{"formula": "TiGeO₄", "sg": "Pmn2₁, orthorhombic", "case": "neutral oxygen vacancy (VO)", "xc": "DFT-r2SCAN", "change in net spin moment caused by a single vacancy [Bohr magnetons]": 0.00}
{"formula": "Al₂Ag₃Si₃BO₁₂", "sg": "Cc, monoclinic", "xc": "DFT-r2SCAN", "E_ST (electron) [eV]": 1.55, "energy of the self-trapped electron level below the conduction band edge [eV]": 3.07, "depth of the self-trapped electron level on Ag [eV]": 3.07}
{"formula": "ZnTl₂GeTe₄", "sg": "I-42m, tetragonal", "xc": "r2SCAN+rVV10", "ρ_calc [g/cm3]": 7.21, "ΔE vs. competing phases [meV per atom]": -6, "energy of cohesion [eV per atom]": 2.88}
{"formula": "BiNaS₂(201) surface", "sg": "P4₁2₁2, tetragonal", "xc": "DFT-r2SCAN", "surface energy per unit area [J/m^2]": 0.32}
{"formula": "gamma-AlNaO₂", "xc": "DFT-r2SCAN", "mean atomic volume [Å³ per atom]": 12.4}
{"formula": "AlIn₄N₅", "sg": "P2₁, monoclinic", "xc": "DFT-r2SCAN", "modulus of elasticity in shear [GPa]": 68, "Young's modulus E [GPa]": 179}
{"formula": "olivine-type MnCaGeO₄", "xc": "r2SCAN+U", "mean atomic volume [Å³ per atom]": 13.5}
{"formula": "ReScMgN₄", "sg": "R3, rhombohedral", "xc": "DFT-r2SCAN", "mean atomic volume [Å³ per atom]": 15.2}
{"formula": "Ti2Ir", "sg": "I4/mmm", "case": "(102) surface", "xc": "DFT-r2SCAN", "surface energy per unit area [J/m^2]": 2.48}
{"formula": "CaYPd6", "sg": "Fm-3m", "xc": "DFT-r2SCAN", "K_0 [GPa]": 123}
{"formula": "LiBaAl3N4", "sg": "P-1", "xc": "DFT-HSE06", "theoretical minimum vertical gap between the valence and conduction bands [eV]": 3.76}
{"formula": "PtBaLi", "sg": "P4/nmm, tetragonal", "xc": "r2SCAN+rVV10", "ρ_calc [g/cm3]": 7.80, "ΔE vs. competing phases [meV per atom]": -7, "energy of cohesion [eV per atom]": 3.92, "electronic density of states at the Fermi level N(E_F) [per eV per atom]": 0.48}